First-principles data

crystal  symmetry  case  method  remark  ionization energy [eV]
Sr₂Sc₂O₅  No. 12  (010) surface, film thickness 4.1 Å  DFT (PBEsol)  -  4.28
copper(II) niobate  No. 2  (100) surface, film thickness 7.3 Å  HSE06 hybrid DFT  not the ground state  7.49
Li₃CuCl₄  No. 160  (112̄0) surface, film thickness 5.7 Å  HISS  -  7.00
SiAsS  No. 2  two-dimensional structure, 2-layer slab  HSE03  -  5.75
samarium oxide bromide  No. 129  (100) surface, film thickness 3.9 Å  r2SCAN meta-GGA  -  6.53
Ag₂GaBS₄  No. 82  (100) surface, film thickness 11.0 Å  r2SCAN meta-GGA  -  5.89
BeTl2SiTe4  I-42m  (100) surface, 8.3 Å film  r2SCAN meta-GGA  -  5.61
ZrSnO₄  No. 15  (001) surface, film thickness 3.8 Å  HISS  -  8.33
palladium(II) metaarsenate  No. 162  (112̄0) surface, film thickness 9.8 Å  r2SCAN meta-GGA  -  6.81
TlHfSe₂Cl  No. 11  (100) surface, film thickness 8.2 Å  HSE06 hybrid DFT  -  6.02
In₆Ga₂TeSe₇  No. 8  two-dimensional structure, 1 monolayer  HSE12  doubtful  6.42
CaCuBi  -  (110) slab, ~9 Å thick, outermost Ca replaced by Mg  DFT-LDA  -  4.02
BaZrP2  R-3m  (11-20) surface, 3.9 Å film  r²SCAN+SOC  -  3.94
Al₂B₄N₅P  No. 146  two-dimensional structure, 1 monolayer  rev-vdW-DF2  doubtful  5.51
BiInSb₂Te₆  -  two-dimensional structure  HSE12  doubtful  5.45
distrontium silicate  No. 70  (001) surface, film thickness 6.4 Å  HSE06 hybrid DFT  -  6.77
Li₂TlCl₃  No. 71  (010) surface, film thickness 5.1 Å  HISS  -  8.04
AuPS2  -  neutral P vacancy in a sheet, 32-atom cell  r2SCAN meta-GGA  doubtful  5.66
CuAsSe2  -  (100) film, about 8 Å thick (on the ordered crystal's own axes), with Sb for the outermost As  HSE06 hybrid DFT  -  5.05
Cd2HgS2Se  Imm2  (010) surface, 6.3 Å film  HSEsol  -  6.10
B₄PAs₂Sb  No. 8  (010) surface, film thickness 8.5 Å  DFT (PBEsol)  -  5.22
thallium(I) astatide  No. 225  (001) surface, film thickness 14.0 Å  DFT-LDA  -  5.45
YLuO3  R-3  (0001) surface, 14.9 Å film  HSE06 hybrid DFT  -  4.33
YSI  -  two-dimensional structure  DFT-LDA  -  6.81